beryllium cadmium tin arsenide BeCdSn2As4 (I-4, #82), Si_{Sn} (site 2 of 2), 1 out of 8; DFT (LDA); computed E_LUMO − E_HOMO 0.143 eV
sodium silver fluoride NaAgF2 (R-3m, #166), Mg_{Na}, 1 out of 7; DFT (LDA) (remark: doubtful: it includes the strain energy of another functional's geometry); substitution energy -1.90 eV
KNaSmNbO5 (P4/nmm, #129); HISS; max. atomic spin moment ms 4.967 μB
yttrium bismuth sulfide Y3Bi2S (P-3m1, #164), P_{Bi}, 1 out of 8; DFT-r2SCAN; DOS near EF (about ±0.4 eV) 0.290 states/eV per atom